Simulation summary

LaTiAl₂O₆ (space group R32, no. 155), pressure: 7.5 GPa | LAK | net magnetic moment μ 0.1 μB per atom